Calculated properties

Compound	Space group	Method	Mean-field Néel temperature by linear response [K]
Fe1 N2 Sm1	P4/mmm, #123	r²SCAN linear response, mean field	800